When CsPd4Sb12 (Im-3) is calculated with DFT-r2SCAN, the mean atomic volume is 26.1 Å3/atom.
When MgCd4S5 (I-4) is calculated with PBEsol, with HSE06's band energies, the μ(m*_DOS/m0)^(3/2) for electrons is 28 cm²/(V s) and the electron mobility μe in the [001] direction is 320 cm²/(V s).